Relaxed structures from a DFT study of interstitial Zr at the Frank partial of interstitial type in Si (Fd-3m)

They can include metastable forms and reference structures, such as a clean host or a free molecule. Learned potentials proposed many of the starting structures, and made any amorphous part.

The defect in the dipole's cell (Si624Zr, charge +2), relaxed in r2SCAN:
625
Lattice="20.0514 -20.3168 -0.0005 20.2121 20.3168 -0.0013 0 0 15.3992" pbc="T T T"
Si 25.361 -12.409 0.017
Si 18.654 -9.761 0.014
Si 14.131 -9.152 -0.001
Si 20.904 -9.02 0.036
Si 14.144 -6.762 0.039
Si 18.806 9.019 0.035
Si 21.051 9.774 0.011
Si 14.347 12.385 0.018
Si 25.376 -10.068 0.054
Si 27.662 -9.55 0.098
Si 27.661 -7.172 0.111
Si 20.925 -6.669 0.075
Si 29.933 -6.621 0.114
Si 23.207 -5.995 0.096
Si 16.379 -5.897 0.063
Si 29.964 -4.241 0.144
Si 23.242 -3.617 0.13
Si 16.389 -3.519 0.115
Si 11.808 -2.805 0.117
Si 18.669 -2.744 0.123
Si 21.04 2.753 0.119
Si 27.905 2.939 0.085
Si 23.317 3.539 0.076
Si 16.46 3.6 0.134
Si 23.337 5.93 0.059
Si 16.504 5.975 0.096
Si 9.784 6.548 0.129
Si 18.781 6.668 0.072
Si 12.05 7.126 0.116
Si 12.049 9.505 0.099
Si 14.331 10.042 0.055
Si 25.536 -2.935 0.163
Si 25.513 -0.516 0.249
Si 18.713 -0.373 0.188
Si 20.99 0.381 0.171
Si 14.174 2.888 0.164
Si 9.763 4.154 0.174
Si 27.863 0.167 0.322
Si 14.183 0.47 0.276
Si 11.92 -0.295 0.424
Si 8.3 -1.333 1.47
Si 31.314 1.344 1.523
Si 6.012 -1.133 1.595
Si 33.626 1.137 1.626
Si 35.839 -1.951 1.745
Si 33.725 -1.125 1.675
Si 5.951 1.127 1.653
Si 3.839 1.954 1.739
Si 37.797 1.978 1.74
Si 22.085 18.351 1.732
Si 19.736 -19.15 1.755
Si 17.56 -15.997 1.834
Si 6.39 -4.755 1.837
Si 8.509 -3.626 1.838
Si 31.209 3.671 1.819
Si 33.327 4.799 1.828
Si 22.132 16.012 1.833
Si 19.937 19.157 1.752
Si 24.119 -16.065 1.868
Si 19.756 -15.208 1.853
Si 26.446 -13.262 1.943
Si 13.097 -13.189 1.858
Si 19.755 -12.878 1.895
Si 15.279 -12.223 1.882
Si 21.991 -12.156 1.917
Si 15.284 -9.865 1.921
Si 10.83 -9.535 1.884
Si 17.512 -9.017 1.943
Si 10.867 -7.165 1.882
Si 33.341 -4.753 1.898
Si 35.631 -4.254 1.87
Si 26.677 3.904 1.923
Si 6.365 4.732 1.897
Si 26.712 6.271 1.944
Si 28.885 7.302 1.874
Si 22.201 9.041 1.939
Si 28.901 9.664 1.879
Si 24.423 9.912 1.915
Si 17.713 12.15 1.917
Si 24.434 12.267 1.881
Si 19.945 12.884 1.894
Si 13.262 13.238 1.943
Si 26.619 13.238 1.861
Si 19.94 15.214 1.853
Si 28.748 -10.461 2.029
Si 22.01 -9.823 1.959
Si 24.288 -9.209 1.982
Si 31.015 -7.527 2.037
Si 24.305 -6.85 2.018
Si 17.526 -6.655 1.985
Si 26.591 -6.256 2.043
Si 12.991 -6.016 1.967
Si 19.79 -5.89 2.004
Si 12.976 -3.585 2.033
Si 19.815 -3.524 2.046
Si 15.239 -2.734 2.047
Si 24.465 2.83 2.034
Si 19.89 3.532 2.042
Si 19.922 5.896 2.001
Si 13.117 6.196 2.045
Si 22.181 6.678 1.979
Si 15.396 6.819 2.018
Si 8.7 7.479 2.039
Si 15.419 9.181 1.983
Si 17.692 9.815 1.957
Si 10.966 10.415 2.028
Si 26.629 -3.857 2.07
Si 28.932 -3.304 2.103
Si 22.114 -2.817 2.066
Si 22.084 -0.432 2.121
Si 17.58 0.422 2.121
Si 17.603 2.797 2.062
Si 10.798 3.15 2.133
Si 13.078 3.792 2.08
Si 15.312 -0.342 2.174
Si 24.37 0.289 2.193
Si 10.882 0.716 2.425
Zr 26.908 1.244 2.438
Si 28.88 -0.952 2.507
Si 8.827 -0.065 3.333
Si 30.847 0.017 3.394
Si 5.034 -1.921 3.542
Si 32.549 -1.616 3.603
Si 2.878 -1.157 3.647
Si 7.151 1.595 3.572
Si 34.627 1.937 3.559
Si 20.751 -18.344 3.681
Si 36.838 -1.148 3.668
Si 2.839 1.154 3.663
Si 36.788 1.164 3.652
Si 34.512 4.23 3.749
Si 30.041 4.349 3.74
Si 18.927 18.351 3.682
Si 20.831 -16.004 3.774
Si 23.049 -15.269 3.796
Si 16.469 -15.23 3.765
Si 23.08 -12.958 3.84
Si 16.433 -12.909 3.806
Si 18.645 -12.108 3.824
Si 11.981 -10.18 3.813
Si 7.579 -7.676 3.794
Si 9.716 -6.523 3.8
Si 5.185 -4.209 3.754
Si 9.733 -4.136 3.786
Si 32.262 -3.904 3.824
Si 7.449 3.878 3.819
Si 30.046 6.692 3.797
Si 32.172 7.788 3.788
Si 27.748 10.279 3.815
Si 21.057 12.115 3.822
Si 23.266 12.931 3.804
Si 16.622 12.952 3.84
Si 16.649 15.266 3.798
Si 23.228 15.251 3.763
Si 18.863 16.009 3.774
Si 25.361 -12.408 3.869
Si 25.377 -10.067 3.907
Si 18.647 -9.77 3.866
Si 14.14 -9.139 3.85
Si 20.894 -9.033 3.887
Si 14.148 -6.754 3.89
Si 20.912 -6.688 3.928
Si 23.188 -6.026 3.949
Si 16.383 -5.893 3.915
Si 27.977 3.21 3.866
Si 23.331 5.932 3.908
Si 16.503 5.975 3.946
Si 18.781 6.668 3.924
Si 25.55 6.842 3.911
Si 18.806 9.019 3.885
Si 25.58 9.229 3.85
Si 21.052 9.774 3.862
Si 14.331 10.043 3.907
Si 14.346 12.386 3.87
Si 27.664 -9.549 3.952
Si 27.663 -7.17 3.971
Si 29.933 -6.611 3.983
Si 29.959 -4.225 4.037
Si 23.22 -3.662 3.991
Si 16.392 -3.516 3.965
Si 25.504 -3.016 4.007
Si 11.808 -2.806 3.968
Si 18.671 -2.741 3.978
Si 18.717 -0.371 4.037
Si 21.039 2.755 3.971
Si 14.173 2.889 4.013
Si 23.314 3.547 3.974
Si 16.46 3.6 3.986
Si 9.763 4.154 4.024
Si 9.784 6.548 3.98
Si 12.05 7.126 3.967
Si 12.049 9.504 3.951
Si 20.995 0.384 4.055
Si 14.182 0.471 4.127
Si 25.464 -0.642 4.178
Si 11.92 -0.295 4.275
Si 27.812 -0.145 4.405
Si 8.299 -1.333 5.32
Si 31.35 1.356 5.335
Si 6.011 -1.133 5.445
Si 33.741 -1.119 5.527
Si 5.95 1.127 5.503
Si 33.647 1.144 5.465
Si 19.737 -19.15 5.601
Si 35.85 -1.951 5.598
Si 3.838 1.954 5.589
Si 37.799 1.978 5.584
Si 22.085 18.352 5.582
Si 19.937 19.157 5.601
Si 24.119 -16.065 5.718
Si 17.56 -15.998 5.684
Si 19.756 -15.208 5.703
Si 13.092 -13.195 5.714
Si 19.755 -12.879 5.746
Si 15.275 -12.226 5.736
Si 10.822 -9.551 5.739
Si 10.864 -7.176 5.736
Si 6.389 -4.753 5.689
Si 35.632 -4.253 5.721
Si 8.509 -3.625 5.689
Si 31.176 3.671 5.659
Si 6.365 4.732 5.747
Si 33.306 4.792 5.677
Si 28.853 7.255 5.736
Si 28.895 9.628 5.741
Si 24.434 12.268 5.735
Si 19.945 12.884 5.744
Si 26.618 13.24 5.714
Si 19.94 15.215 5.703
Si 22.132 16.012 5.683
Si 26.447 -13.262 5.793
Si 21.99 -12.156 5.768
Si 15.281 -9.868 5.773
Si 22.011 -9.824 5.81
Si 24.288 -9.208 5.836
Si 17.509 -9.02 5.795
Si 17.524 -6.658 5.837
Si 12.988 -6.022 5.819
Si 33.342 -4.753 5.753
Si 26.756 3.677 5.846
Si 26.726 6.102 5.826
Si 22.183 6.677 5.835
Si 22.201 9.04 5.791
Si 15.419 9.181 5.833
Si 17.693 9.814 5.807
Si 24.422 9.915 5.776
Si 17.713 12.149 5.767
Si 13.263 13.239 5.797
Si 28.748 -10.461 5.881
Si 31.017 -7.529 5.896
Si 24.307 -6.849 5.873
Si 26.59 -6.247 5.901
Si 19.787 -5.891 5.856
Si 26.625 -3.848 5.941
Si 12.975 -3.589 5.883
Si 19.819 -3.526 5.898
Si 22.108 -2.804 5.916
Si 15.237 -2.736 5.898
Si 17.604 2.796 5.913
Si 24.511 2.751 5.871
Si 19.891 3.531 5.896
Si 13.079 3.791 5.93
Si 19.923 5.895 5.852
Si 13.117 6.196 5.895
Si 15.396 6.819 5.868
Si 8.7 7.479 5.89
Si 10.966 10.415 5.881
Si 28.917 -3.261 6.016
Si 22.138 -0.422 5.977
Si 15.313 -0.343 6.023
Si 24.406 0.346 6.036
Si 17.58 0.421 5.971
Si 10.799 3.15 5.983
Si 10.882 0.716 6.275
Si 28.868 -0.874 6.404
Si 8.827 -0.064 7.183
Si 30.883 0.07 7.213
Si 5.032 -1.92 7.392
Si 32.549 -1.602 7.448
Si 7.149 1.596 7.423
Si 34.641 1.94 7.403
Si 20.747 -18.345 7.531
Si 2.876 -1.156 7.497
Si 36.844 -1.145 7.521
Si 2.836 1.155 7.513
Si 36.797 1.168 7.501
Si 18.93 18.352 7.533
Si 20.83 -16.004 7.624
Si 23.048 -15.27 7.646
Si 16.466 -15.227 7.612
Si 7.579 -7.68 7.645
Si 5.184 -4.207 7.604
Si 9.733 -4.138 7.636
Si 29.977 4.185 7.62
Si 34.507 4.233 7.595
Si 30 6.577 7.644
Si 32.134 7.734 7.64
Si 16.65 15.265 7.647
Si 23.228 15.252 7.614
Si 18.864 16.01 7.624
Si 23.08 -12.958 7.69
Si 16.437 -12.906 7.656
Si 25.361 -12.408 7.719
Si 18.649 -12.102 7.675
Si 11.965 -10.219 7.663
Si 18.654 -9.762 7.716
Si 14.126 -9.158 7.701
Si 20.903 -9.019 7.737
Si 14.141 -6.767 7.74
Si 9.715 -6.525 7.651
Si 32.256 -3.892 7.672
Si 7.449 3.877 7.669
Si 25.564 6.824 7.742
Si 18.806 9.018 7.735
Si 25.584 9.211 7.701
Si 21.052 9.773 7.713
Si 27.746 10.276 7.665
Si 21.056 12.114 7.673
Si 14.347 12.385 7.722
Si 23.265 12.932 7.656
Si 16.623 12.951 7.69
Si 25.377 -10.068 7.758
Si 27.663 -9.548 7.803
Si 27.664 -7.17 7.822
Si 20.927 -6.669 7.777
Si 29.934 -6.613 7.842
Si 23.207 -5.987 7.798
Si 16.376 -5.899 7.765
Si 23.249 -3.611 7.838
Si 16.389 -3.52 7.815
Si 11.807 -2.808 7.818
Si 18.668 -2.743 7.826
Si 21.055 2.747 7.815
Si 27.921 2.833 7.776
Si 23.338 3.53 7.794
Si 16.46 3.599 7.835
Si 23.343 5.916 7.756
Si 16.504 5.974 7.796
Si 9.784 6.548 7.83
Si 18.781 6.667 7.774
Si 12.05 7.125 7.817
Si 12.05 9.503 7.802
Si 14.332 10.042 7.757
Si 29.956 -4.231 7.9
Si 25.535 -2.908 7.863
Si 18.719 -0.371 7.887
Si 20.994 0.375 7.888
Si 14.174 2.888 7.863
Si 9.763 4.154 7.874
Si 25.535 -0.483 7.983
Si 14.183 0.469 7.976
Si 11.92 -0.297 8.124
Si 27.79 0.294 8.138
Si 8.299 -1.333 9.169
Si 31.391 1.355 9.193
Si 6.011 -1.132 9.294
Si 33.678 1.144 9.314
Si 35.851 -1.954 9.448
Si 33.743 -1.119 9.375
Si 5.947 1.127 9.353
Si 3.834 1.954 9.44
Si 37.799 1.98 9.438
Si 22.083 18.355 9.433
Si 19.736 -19.148 9.454
Si 17.558 -15.995 9.533
Si 6.389 -4.753 9.539
Si 8.508 -3.625 9.538
Si 31.196 3.658 9.524
Si 33.312 4.79 9.532
Si 22.13 16.016 9.532
Si 19.935 19.159 9.455
Si 24.119 -16.066 9.568
Si 19.754 -15.206 9.552
Si 26.446 -13.262 9.643
Si 13.088 -13.2 9.561
Si 19.758 -12.876 9.595
Si 15.271 -12.228 9.584
Si 21.993 -12.152 9.617
Si 15.28 -9.871 9.622
Si 10.817 -9.562 9.586
Si 17.509 -9.02 9.644
Si 10.863 -7.184 9.584
Si 33.342 -4.747 9.597
Si 35.634 -4.254 9.57
Si 6.365 4.731 9.597
Si 28.848 7.229 9.576
Si 22.203 9.034 9.639
Si 28.895 9.608 9.583
Si 24.424 9.91 9.619
Si 17.713 12.149 9.617
Si 24.434 12.265 9.584
Si 19.944 12.883 9.594
Si 13.263 13.243 9.645
Si 26.617 13.24 9.562
Si 19.94 15.215 9.552
Si 28.749 -10.461 9.73
Si 22.015 -9.817 9.658
Si 24.292 -9.197 9.683
Si 31.018 -7.533 9.745
Si 24.314 -6.834 9.718
Si 17.525 -6.659 9.685
Si 26.595 -6.223 9.744
Si 12.986 -6.026 9.668
Si 19.788 -5.888 9.704
Si 12.974 -3.592 9.733
Si 19.819 -3.525 9.745
Si 15.236 -2.738 9.747
Si 24.483 2.746 9.73
Si 19.897 3.528 9.737
Si 26.738 3.615 9.697
Si 19.926 5.892 9.7
Si 26.73 6.06 9.654
Si 13.118 6.193 9.744
Si 22.187 6.67 9.677
Si 15.397 6.817 9.718
Si 8.7 7.479 9.74
Si 15.42 9.18 9.683
Si 17.692 9.814 9.657
Si 10.967 10.412 9.733
Si 26.632 -3.814 9.777
Si 28.909 -3.176 9.833
Si 22.107 -2.796 9.763
Si 22.133 -0.419 9.818
Si 17.579 0.419 9.819
Si 17.608 2.794 9.76
Si 10.799 3.149 9.833
Si 13.079 3.79 9.779
Si 15.312 -0.344 9.873
Si 24.396 0.349 9.869
Si 28.827 -0.726 10.129
Si 10.882 0.715 10.124
Si 8.827 -0.064 11.032
Si 30.866 0.074 11.053
Si 5.033 -1.918 11.241
Si 32.538 -1.594 11.292
Si 2.876 -1.156 11.348
Si 7.15 1.595 11.271
Si 34.643 1.941 11.264
Si 20.744 -18.343 11.385
Si 36.839 -1.146 11.374
Si 2.834 1.155 11.366
Si 36.798 1.167 11.356
Si 18.926 18.352 11.385
Si 20.83 -16.003 11.472
Si 23.049 -15.268 11.495
Si 16.468 -15.226 11.465
Si 23.082 -12.956 11.539
Si 16.436 -12.905 11.504
Si 18.649 -12.101 11.523
Si 11.964 -10.221 11.511
Si 14.126 -9.159 11.549
Si 9.715 -6.528 11.497
Si 5.182 -4.205 11.452
Si 9.733 -4.139 11.484
Si 32.261 -3.885 11.518
Si 7.448 3.877 11.518
Si 29.973 4.183 11.469
Si 34.511 4.233 11.45
Si 29.997 6.575 11.49
Si 32.132 7.732 11.488
Si 25.588 9.2 11.54
Si 27.747 10.267 11.506
Si 21.056 12.113 11.521
Si 27.791 12.631 11.488
Si 23.261 12.938 11.499
Si 16.624 12.951 11.54
Si 16.652 15.265 11.497
Si 23.225 15.256 11.461
Si 18.864 16.01 11.473
Si 25.362 -12.404 11.568
Si 25.379 -10.062 11.605
Si 18.655 -9.761 11.564
Si 27.664 -9.541 11.649
Si 20.904 -9.017 11.585
Si 14.142 -6.768 11.589
Si 20.928 -6.667 11.624
Si 23.208 -5.984 11.645
Si 16.377 -5.9 11.613
Si 27.906 2.842 11.644
Si 23.322 3.534 11.645
Si 23.34 5.917 11.606
Si 16.505 5.973 11.645
Si 18.782 6.667 11.621
Si 25.569 6.805 11.572
Si 18.806 9.018 11.584
Si 12.052 9.497 11.649
Si 21.052 9.771 11.559
Si 14.332 10.042 11.606
Si 14.348 12.386 11.569
Si 27.663 -7.159 11.663
Si 29.929 -6.592 11.675
Si 29.953 -4.196 11.708
Si 23.249 -3.608 11.682
Si 16.389 -3.521 11.664
Si 25.535 -2.902 11.707
Si 11.807 -2.809 11.667
Si 18.668 -2.743 11.673
Si 18.718 -0.371 11.737
Si 20.993 0.376 11.732
Si 21.046 2.748 11.667
Si 14.175 2.888 11.713
Si 16.462 3.599 11.682
Si 9.763 4.152 11.724
Si 9.784 6.546 11.679
Si 12.051 7.121 11.666
Si 25.524 -0.48 11.82
Si 14.183 0.469 11.825
Si 27.77 0.315 11.949
Si 11.92 -0.297 11.974
Si 8.299 -1.332 13.018
Si 31.37 1.363 13.042
Si 6.012 -1.133 13.144
Si 33.724 -1.118 13.227
Si 5.95 1.127 13.203
Si 33.662 1.146 13.168
Si 19.731 -19.149 13.309
Si 35.836 -1.951 13.298
Si 3.837 1.954 13.289
Si 37.792 1.979 13.295
Si 22.085 18.353 13.283
Si 19.936 19.158 13.304
Si 24.118 -16.065 13.417
Si 17.563 -15.996 13.382
Si 19.759 -15.206 13.402
Si 13.091 -13.195 13.409
Si 19.758 -12.876 13.444
Si 15.274 -12.225 13.432
Si 10.821 -9.556 13.434
Si 10.864 -7.179 13.431
Si 6.389 -4.752 13.384
Si 33.343 -4.749 13.443
Si 35.633 -4.254 13.417
Si 8.509 -3.624 13.385
Si 31.187 3.669 13.376
Si 6.365 4.731 13.446
Si 33.311 4.795 13.383
Si 28.852 7.239 13.424
Si 28.897 9.618 13.429
Si 24.418 9.921 13.449
Si 24.431 12.273 13.423
Si 19.945 12.883 13.443
Si 26.617 13.242 13.405
Si 19.94 15.214 13.402
Si 22.131 16.013 13.383
Si 26.446 -13.262 13.491
Si 21.993 -12.152 13.466
Si 15.281 -9.868 13.47
Si 22.015 -9.817 13.507
Si 24.292 -9.199 13.532
Si 17.51 -9.019 13.492
Si 17.525 -6.658 13.534
Si 12.987 -6.024 13.516
Si 26.721 3.642 13.55
Si 19.924 5.895 13.55
Si 26.728 6.085 13.504
Si 22.184 6.674 13.524
Si 22.201 9.038 13.488
Si 15.42 9.18 13.532
Si 17.693 9.814 13.506
Si 17.713 12.149 13.467
Si 13.263 13.242 13.492
Si 28.748 -10.461 13.576
Si 31.017 -7.532 13.577
Si 24.312 -6.835 13.565
Si 26.595 -6.229 13.592
Si 19.788 -5.889 13.552
Si 26.627 -3.82 13.617
Si 12.975 -3.59 13.582
Si 19.818 -3.526 13.593
Si 22.107 -2.8 13.609
Si 15.237 -2.737 13.596
Si 24.48 2.747 13.574
Si 17.604 2.795 13.612
Si 19.892 3.531 13.586
Si 13.079 3.79 13.629
Si 13.118 6.194 13.594
Si 15.397 6.818 13.567
Si 8.7 7.479 13.588
Si 10.966 10.412 13.573
Si 28.916 -3.221 13.669
Si 22.129 -0.424 13.664
Si 15.311 -0.343 13.724
Si 24.393 0.35 13.712
Si 17.579 0.42 13.667
Si 10.799 3.149 13.682
Si 28.878 -0.771 13.873
Si 10.883 0.715 13.973
Si 8.828 -0.066 14.882
Si 30.862 0.083 14.912
Si 5.034 -1.922 15.091
Si 32.523 -1.601 15.146
Si 7.152 1.596 15.122
Si 34.617 1.94 15.124
Si 20.749 -18.344 15.233
Si 2.878 -1.157 15.198
Si 36.837 -1.148 15.22
Si 2.838 1.154 15.215
Si 36.781 1.165 15.212
Si 18.925 18.352 15.233
Si 20.831 -16.004 15.323
Si 23.049 -15.27 15.345
Si 16.475 -15.226 15.312
Si 7.579 -7.671 15.336
Si 9.716 -6.52 15.345
Si 5.185 -4.209 15.303
Si 9.733 -4.134 15.333
Si 29.987 4.226 15.329
Si 34.518 4.235 15.295
Si 30.013 6.612 15.341
Si 32.146 7.751 15.337
Si 27.748 10.286 15.349
Si 16.649 15.266 15.346
Si 23.228 15.25 15.312
Si 18.863 16.009 15.323
Si 23.08 -12.958 15.388
Si 16.438 -12.904 15.353
Si 18.651 -12.101 15.372
Si 11.97 -10.205 15.36
Si 32.265 -3.896 15.366
Si 7.449 3.878 15.368
Si 25.547 6.863 15.393
Si 25.577 9.245 15.376
Si 21.057 12.115 15.371
Si 23.266 12.931 15.351
Si 16.622 12.952 15.389
